DFT results

Within r2SCAN+rVV10 with HSE06 band edges, Li_i in Y2Te3 [#166] (Δμ at the growth limit of lowest defect ΔH_f) is found to have a formation energy with Fermi level at valence band top (charge +1) of -0.76 eV and a formation energy with Fermi level at valence band top (charge 0) of 0.72 eV.
Within r2SCAN+rVV10 with HSE06 band edges, an Er-on-In substitution in In2AlAs3 [I-4m2, #119] (in the growth regime where the defect forms most readily) is found to have a formation energy with Fermi level at valence band top (charge 0) of 1.76 eV.
O_As in chalcopyrite-ordered InGaAs2 (Δμ at the growth limit of lowest defect ΔH_f) was studied in r2SCAN+rVV10 with HSE06 band edges (remark: further charges may be stable), where its formation energy with Fermi level at valence band top (charge +1) equals 1.54 eV, its formation energy with Fermi level at valence band top (charge 0) equals 2.20 eV, its formation energy with Fermi level at valence band top (charge -1) equals 2.79 eV and its formation energy with Fermi level at valence band top (charge -2) equals 4.60 eV.
Cl_O in Al2Ge2O7 [#15] (4e site at (0, 0.67, 0.25), most favorable growth conditions for the defect) was studied in r2SCAN with HSE06 band edges, where its formation energy with Fermi level at valence band top (charge +1) equals -1.61 eV and its formation energy with Fermi level at valence band top (charge -1) equals 6.60 eV.
Within r2SCAN+rVV10 with HSE06 band edges, N_Te in Cu2InGaTe2Se2 [#5] (Δμ at the growth limit of lowest defect ΔH_f) is found to have a formation energy with Fermi level at valence band top (charge 0) of 2.57 eV and a formation energy with Fermi level at valence band top (charge -1) of 2.60 eV.
O_S in MgMo3S4 [#2] (2i site at (0.4, 0.21, 0.14), under the growth conditions most favorable for the defect) was studied in r2SCAN with HSE06 band edges, where its formation energy with Fermi level at valence band top (charge 0) equals 1.20 eV, its formation energy with Fermi level at valence band top (charge -1) equals 3.25 eV and its formation energy with Fermi level at valence band top (charge -2) equals 5.56 eV.
Within r2SCAN+rVV10 with HSE06 band edges, Va_S in BaLaAuSeS2 [#63] (Δμ at the growth limit of lowest defect ΔH_f) (remark: further charges may be stable) is found to have a formation energy with Fermi level at valence band top (charge +2) of 0.94 eV, a formation energy with Fermi level at valence band top (charge +1) of 1.70 eV and a formation energy with Fermi level at valence band top (charge 0) of 2.23 eV.
Within r2SCAN with HSE06 band edges, N_S in olivine-type MgAl2S4 (4c site (0.42, 0.25, 0.29), most favorable growth conditions for this defect) (remark: further charges may be stable) is found to have a formation energy with Fermi level at valence band top (charge 0) of 2.58 eV and a formation energy with Fermi level at valence band top (charge -1) of 3.53 eV.
As_Ge in chalcopyrite MgGeSb2 (Δμ at the growth limit of lowest defect ΔH_f) was studied in r2SCAN+rVV10 with HSE06 band edges, where its formation energy with Fermi level at valence band top (charge +1) equals 0.94 eV, its formation energy with Fermi level at valence band top (charge 0) equals 1.48 eV and its formation energy with Fermi level at valence band top (charge -1) equals 2.33 eV.
Tb_Cd in CdInPS [#160] (Δμ at the growth limit of lowest defect ΔH_f) was studied in r2SCAN+rVV10 with HSE06 band edges, where its formation energy with Fermi level at valence band top (charge +1) equals 0.34 eV and its formation energy with Fermi level at valence band top (charge 0) equals 1.91 eV.
Within r2SCAN+rVV10 with HSE06 band edges, W_B in hexagonal BN (Δμ at the growth limit of lowest defect ΔH_f) is found to have a formation energy with Fermi level at valence band top (charge +3) of 2.50 eV, a formation energy with Fermi level at valence band top (charge +2) of 2.29 eV, a formation energy with Fermi level at valence band top (charge +1) of 3.31 eV, a formation energy with Fermi level at valence band top (charge 0) of 6.36 eV, a formation energy with Fermi level at valence band top (charge -1) of 10.12 eV and a formation energy with Fermi level at valence band top (charge -2) of 15.53 eV.
F_O in orthorhombic InVO4 (8f (0, 0.25, 0.05), growth conditions giving the lowest defect formation energy) was studied in r2SCAN with HSE06 band edges (remark: further charges may be stable), where its formation energy with Fermi level at valence band top (charge +1) equals -2.27 eV and its formation energy with Fermi level at valence band top (charge 0) equals 0.94 eV.
Within r2SCAN+rVV10 with HSE06 band edges, Va_S in I-Cu2WS4 (Δμ at the growth limit of lowest defect ΔH_f) is found to have a formation energy with Fermi level at valence band top (charge +1) of 2.61 eV, a formation energy with Fermi level at valence band top (charge 0) of 3.01 eV, a formation energy with Fermi level at valence band top (charge -1) of 5.29 eV and a formation energy with Fermi level at valence band top (charge -2) of 8.53 eV.
Within r2SCAN with HSE06 band edges, Li_Mg in cubic double perovskite Ba2MgWO6 (Δμ at the growth limit of lowest defect ΔH_f) is found to have a formation energy with Fermi level at valence band top (charge -1) of 1.62 eV.
Ge on Si's site in 3C-SiC [F-43m] (in the growth that favours it most) was studied in r2SCAN with HSE06 band edges, where its formation energy with Fermi level at valence band top (charge 0) equals 0.85 eV.
Va_Ge in Ge2TeSe [#160] (3a site at x = 0, y = 0, z = 0.17, growth conditions giving the lowest defect formation energy) was studied in r2SCAN+rVV10 with HSE06 band edges, where its formation energy with Fermi level at valence band top (charge 0) equals -0.08 eV, its formation energy with Fermi level at valence band top (charge -1) equals -0.07 eV and its formation energy with Fermi level at valence band top (charge -2) equals -0.03 eV.